Calculated properties

Q: What does r²SCAN+U give for rock-salt MnO (Fm-3m)?
A: The average Bader volume of Mn is 9.5 Å³ and the average Bader volume of O is 12.4 Å³.

Q: What does r²SCAN+rVV10 give for Tl$_{2}$KSbCl$_{6}$ (R3)?
A: The average Bader volume of K is 20.6 Å³, the average Bader volume of Tl is 34.6 Å³, the average Bader volume of Sb is 19.2 Å³ and the average Bader volume of Cl is 33.7 Å³.

Task: estimate the r2SCAN meta-GGA result for Au$_{3}$Sr$_{2}$P (Pmm2).
Answer: average Bader volume of Sr 18.8 Å³, average Bader volume of Au 28.7 Å³ and average Bader volume of P 24.1 Å³

Task: estimate the r2SCAN meta-GGA result for pyrochlore Sn$_{2}$Eu$_{2}$O$_{7}$.
Answer: average Bader volume of Eu 15.1 Å³, average Bader volume of Sn 10.0 Å³ and average Bader volume of O 13.5 Å³

Task: estimate the r2SCAN meta-GGA result for Sn$_{2}$NiBa (R$\bar{3}$m).
Answer: average Bader volume of Ba 29.9 Å³, average Bader volume of Ni 18.8 Å³ and average Bader volume of Sn 29.9 Å³

Q: What does r2SCAN meta-GGA give for TlH$_{2}$F$_{8}$As (C2/m)?
A: The average Bader volume of Tl is 31.2 Å³, the average Bader volume of As is 5.0 Å³, the average Bader volume of H is 1.1 Å³ and the average Bader volume of F is 15.7 Å³.

Task: estimate the r2SCAN meta-GGA result for Sr6Ag3Au (P21/m).
Answer: average Bader volume of Sr 28.0 Å³, average Bader volume of Ag 50.6 Å³ and average Bader volume of Au 47.1 Å³

Q: What does r²SCAN+U give for Cu$_{2}$Nd$_{2}$Ba$_{4}$O$_{9}$ (P$\bar{4}$n2)?
A: The average Bader volume of Ba is 23.9 Å³, the average Bader volume of Nd is 16.3 Å³, the average Bader volume of Cu is 10.3 Å³ and the average Bader volume of O is 14.3 Å³.

Q: What does r²SCAN+rVV10 give for YLa$_{4}$Se$_{7}$ (Cm)?
A: The average Bader volume of La is 22.4 Å³, the average Bader volume of Y is 15.6 Å³ and the average Bader volume of Se is 34.6 Å³.

Task: estimate the r2SCAN meta-GGA result for Ag$_{3}$Ca$_{4}$F$_{12}$ (Im$\bar{3}$).
Answer: average Bader volume of Ag 18.9 Å³, average Bader volume of Ca 11.7 Å³ and average Bader volume of F 15.8 Å³

Q: What does r2SCAN meta-GGA give for ZnTa$_{4}$C$_{2}$As (P$\bar{6}$m2)?
A: The average Bader volume of Ta is 13.3 Å³, the average Bader volume of Zn is 18.7 Å³, the average Bader volume of C is 11.5 Å³ and the average Bader volume of As is 18.9 Å³.

Q: What does r²SCAN+U give for MoZnLa$_{2}$O$_{6}$ (P$\bar{1}$)?
A: The average Bader volume of La is 18.1 Å³, the average Bader volume of Zn is 8.4 Å³, the average Bader volume of Mo is 10.2 Å³ and the average Bader volume of O is 12.3 Å³.

Task: estimate the r2SCAN meta-GGA result for Ag$_{6}$Si$_{2}$O$_{7}$ (C2/m).
Answer: average Bader volume of Ag 19.0 Å³, average Bader volume of Si 2.8 Å³ and average Bader volume of O 13.4 Å³

Task: estimate the r2SCAN meta-GGA result for Al$_{4}$Pd$_{4}$Mg$_{5}$ (I4/m).
Answer: average Bader volume of Mg 6.8 Å³, average Bader volume of Pd 36.5 Å³ and average Bader volume of Al 11.0 Å³

Task: estimate the r²SCAN+rVV10 result for Au$_{3}$La$_{4}$Sb$_{8}$ (P$\bar{4}$m2).
Answer: average Bader volume of La 22.6 Å³, average Bader volume of Au 23.3 Å³ and average Bader volume of Sb 31.2 Å³

Q: What does r2SCAN meta-GGA give for Rh$_{5}$ZrSi (P4/mmm)?
A: The average Bader volume of Zr is 11.8 Å³, the average Bader volume of Rh is 16.7 Å³ and the average Bader volume of Si is 9.2 Å³.

Q: What does r2SCAN meta-GGA give for Mn$_{4}$CrV$_{3}$ (P4/mmm)?
A: The average Bader volume of V is 11.9 Å³, the average Bader volume of Cr is 13.4 Å³ and the average Bader volume of Mn is 14.9 Å³.

Q: What does r²SCAN+rVV10 give for Rb2SrCdBi2 (Pmc21)?
A: The average Bader volume of Rb is 30.3 Å³, the average Bader volume of Sr is 22.4 Å³, the average Bader volume of Cd is 28.9 Å³ and the average Bader volume of Bi is 54.1 Å³.

Q: What does r2SCAN meta-GGA give for Zn$_{6}$Ag$_{9}$Sr$_{2}$ (P6/mmm)?
A: The average Bader volume of Sr is 20.1 Å³, the average Bader volume of Ag is 23.4 Å³ and the average Bader volume of Zn is 17.5 Å³.

Q: What does r2SCAN meta-GGA give for MgPt5Te (P4/mmm)?
A: The average Bader volume of Mg is 5.0 Å³, the average Bader volume of Pt is 19.2 Å³ and the average Bader volume of Te is 18.4 Å³.

Q: What does r²SCAN+rVV10 give for Rb2MgZr2Te6 (C2/m)?
A: The average Bader volume of Rb is 30.2 Å³, the average Bader volume of Mg is 6.8 Å³, the average Bader volume of Zr is 15.2 Å³ and the average Bader volume of Te is 47.1 Å³.

Q: What does r2SCAN meta-GGA give for InPtPd$_{2}$Ba$_{8}$ (P2/m)?
A: The average Bader volume of Ba is 43.6 Å³, the average Bader volume of Pd is 51.1 Å³, the average Bader volume of Pt is 48.6 Å³ and the average Bader volume of In is 79.2 Å³.

Task: estimate the r2SCAN meta-GGA result for Ca2Ni3AlSi4 (P-4m2).
Answer: average Bader volume of Ca 12.4 Å³, average Bader volume of Ni 15.9 Å³, average Bader volume of Al 7.2 Å³ and average Bader volume of Si 19.0 Å³

Q: What does r2SCAN meta-GGA give for Al$_{13}$Au$_{9}$Ca$_{4}$ (P$\bar{6}$m2)?
A: The average Bader volume of Ca is 14.1 Å³, the average Bader volume of Au is 35.5 Å³ and the average Bader volume of Al is 9.2 Å³.